crystal  symmetry  method  result
KNa(NO$_3$)$_2$  R3m  r2SCANh  calculated least direct gap 4.46 eV; density 2.26 g/cm³; energy above competing phases 26 meV/atom
Lu$_3$Hf$_4$Nb$_3$O$_{20}$  P$\bar{1}$  r2SCANh  calculated least direct gap 4.35 eV; energy above competing phases 36 meV/atom
KLiO  C2/c  HSE  calculated least direct gap 3.71 eV; density 2.16 g/cm³; energy above competing phases 30 meV/atom
KNO$_2$ (potassium nitrite)  Cm  HSE  calculated least direct gap 4.57 eV
Cs$_2$CrCl$_6$  I4/mmm  r2SCAN+U+rVV10  calculated least direct gap 0.25 eV
HfVCrAl  F$\bar{4}$3m  r2SCAN+rVV10  calculated least direct gap 1.26 eV
Cs$_2$NbSeBr$_5$  I4mm  HSE  calculated least direct gap 2.25 eV
Tl2PbZrSe4  C2/c  HSE  calculated least direct gap 1.73 eV